Computed values

At the r2SCAN+U level, NaLiNi(PO4)F (space group P21/c) shows a single-crystal elastic constant C11 of 150 GPa, a single-crystal elastic constant C12 of 71.0 GPa, a single-crystal elastic constant C13 of 61.4 GPa, a single-crystal elastic constant C22 of 180 GPa, a single-crystal elastic constant C23 of 56.3 GPa and a single-crystal elastic constant C33 of 167 GPa. At the r2SCAN+rVV10 level, tetragonal SrBi2Sb (space group P4/mmm) shows a Bi 6s orbital occupancy per atom of 1.9, a centroid of the occupied Bi 6s PDOS (EF = 0) of -10.89 eV, a Bi 6p orbital occupancy per atom of 3.4, a centroid of the occupied Bi 6p PDOS (EF = 0) of -2.59 eV, a Sb 5s orbital occupancy per atom of 1.9 and a centroid of the occupied Sb 5s PDOS (EF = 0) of -8.94 eV. According to r²SCAN, monoclinic CsPdP4O12 (space group P21) has a Cs 5p orbital occupancy per atom of 6.0, a centre of gravity of the occupied Cs 5p states with respect to the top of the valence band of -6.00 eV, a Pd 4d orbital occupancy per atom of 8.1, a centre of gravity of the occupied Pd 4d states with respect to the top of the valence band of -2.97 eV, a P 3p orbital occupancy per atom of 1.1 and a centre of gravity of the occupied P 3p states with respect to the top of the valence band of -6.39 eV. According to r2SCAN+rVV10, orthorhombic Tl2AgVSe4 (space group Fddd) has an E_f of -0.6 eV/atom.